Crystal & Space group & Theory & Result \\
\hline
K$_{3}$AcSb$_{2}$Se$_{6}$ & C2/m & r2SCAN+rVV10 & electrons per atom (filled shells, K 3p) 6.0; band centre from the valence band top (filled shells, K 3p) -13.48 eV; electrons per atom (filled shells, Ac 6d) 1.8; electrons per atom (filled shells, Ac 5f) 0.5; band centre from the valence band top (filled shells, Ac 5f) -2.89 eV; electrons per atom (filled shells, Sb 5s) 2.0 \\
Ag$_{2}$BiCl$_{5}$ & C2/c & r2SCAN+rVV10 & hole mass (along [101]) 1.2 m_e; hole mass (along b) 2.4 m_e; hole mass (at 16° from [10−1]) 3.2 m_e \\